{"formula": "Zn₂Rh₄TiMg", "sg": "#123", "case": "neutral Va(Zn) (site 2 of 2), 32-atom cell, from the pure elements", "xc": "SevenNet-0 (machine-learned potential)", "formation energy [eV]": 2.61}
{"formula": "HgCu₂SiSeSTe₂", "sg": "#8", "xc": "HSE06 hybrid DFT", "density [g/cm³]": 6.045, "mean distance to the nearest neighbour [Å]": 2.364, "lattice constant a [Å]": 8.462, "lattice constant b [Å]": 8.428, "lattice constant c [Å]": 6.980, "β of the conventional cell [°]": 127.2}
{"formula": "PtHfGe", "sg": "#157", "case": "neutral Hᵢ, 27-atom cell", "xc": "GGA-PBEsol", "density of states within about 0.4 eV of the Fermi level [states/eV per atom]": 0.347}
{"formula": "Cu₂PdPt₈(001)", "sg": "#12", "case": "11.8 Å film", "xc": "vdW-DF-cx", "density of states within about 0.2 eV of the Fermi level [states/eV per atom]": 1.339}
{"formula": "Cd₂MgSTe₂(010)", "sg": "#8", "case": "11.0 Å film", "xc": "r2SCAN meta-GGA", "surface energy [J/m²]": 0.33}
{"formula": "CuAuTiHf(110)", "sg": "#99", "case": "11.6 Å film", "xc": "HISS", "work function [eV]": 4.58}
{"formula": "Ni4Mn3Fe", "sg": "I4/mmm", "xc": "mBEEF", "density of states within about 0.4 eV of the Fermi level [states/eV per atom]": 0.514, "spin polarisation near the Fermi level [%]": -47.06, "largest spin moment on one atom [μB]": 3.748}
{"formula": "Sn₂Zn₂Eu", "sg": "#129", "case": "neutral Eu(Zn) (5-fold site), 30-atom cell, from the pure elements", "xc": "GGA-PBEsol", "formation energy [eV]": 1.25}
{"formula": "Zn₅Be₅S₈Te₂", "sg": "#8", "case": "Au(Zn) (site 3 of 5), 1 in 10", "xc": "r2SCAN meta-GGA", "lattice constant a [Å]": 27.29, "lattice constant b [Å]": 3.639, "lattice constant c [Å]": 7.544, "mean distance from the doped site to its 4 nearest neighbours [Å]": 2.451, "change in volume per atom [%]": 0.329}
{"formula": "enargite-type Cu₃SbS₄", "case": "Br(S) (site 2 of 3), 1 in 16", "xc": "r2SCAN meta-GGA", "lattice constant a [Å]": 7.538, "lattice constant b [Å]": 6.549, "lattice constant c [Å]": 6.390, "change in volume per atom [%]": 1.889}
{"formula": "PtCu3", "sg": "Pm-3m", "case": "Ru substituting for Pt, 1 in 8", "xc": "HSE06 hybrid DFT", "remark": "doubtful: it includes the strain energy of another functional's geometry", "substitution energy [eV]": 2.19}
{"formula": "In₄ZnBa", "sg": "#63", "xc": "PET-OMAD-S (machine-learned potential)", "volume [Å³ per atom]": 25.9}
{"formula": "GaIn₄B₂As₇", "sg": "#44", "case": "neutral Va(In) (site 1 of 2), 28-atom cell, from the pure elements", "xc": "SOGGA", "remark": "doubtful: it includes the strain energy of another functional's geometry", "formation energy [eV]": 2.38}
{"formula": "Sc4IrCo2", "sg": "R-3m", "case": "neutral Co vacancy, 28-atom cell", "xc": "r2SCAN meta-GGA", "density of states within about 0.4 eV of the Fermi level [states/eV per atom]": 0.585}
{"formula": "Ga₂InAuLa", "case": "(100) film, about 9 Å thick ({100} on the underlying tetragonal axes), with Sn for the outermost Ga", "xc": "GGA-PBEsol", "work function [eV]": 4.06}
{"formula": "VHfS₄", "sg": "#164", "case": "In(V), 1 in 6", "xc": "SevenNet-0 (machine-learned potential)", "remark": "doubtful: it includes the strain energy of another functional's geometry", "substitution energy [eV]": 1.08}